Simulation summary

When GdCdAsO [#129] is calculated with DFT (r2SCAN), the heat of formation is -1.91 eV per atom. We ran r²SCAN-L on Au3TeF8 [#21] (remark: doubtful: it includes the strain energy of another functional's geometry) and found that its heat of formation is -1.10 eV per atom. When TiZr7 [#71] is calculated with DFT (PBEsol), the heat of formation is 0.05 eV per atom. When TiPd2O6 [#162] is calculated with DFT (PBEsol), the heat of formation is -1.24 eV per atom. We ran DFT (LDA) on V5MoSi2 [P-4m2] (remark: doubtful: it includes the strain energy of another functional's geometry) and found that its heat of formation is -0.51 eV per atom. When CdHgSe2 [P3m1] is calculated with SevenNet-0 (machine-learned potential), the heat of formation is -0.42 eV per atom. We ran DFT (PBE) on ScNiGe [#62] and found that its heat of formation is -0.81 eV per atom. We ran DFT (r2SCAN) on TaMoN2 [#187] and found that its heat of formation is -0.82 eV per atom. When Mo4RhPt [#216] is calculated with TM, the heat of formation is 0.22 eV per atom. When BaPtGe3 [I4mm] is calculated with MACE-MPA-0 (machine-learned potential), the heat of formation is -0.64 eV per atom. When WTiCrC3 [P-6m2] (P-6m2 order with 0% unlike pairs) is calculated with r²SCAN-L (remark: doubtful: it includes the strain energy of another functional's geometry), the heat of formation is -0.12 eV per atom. When Sr2PdAl [#160] is calculated with N12, the heat of formation is -0.36 eV per atom.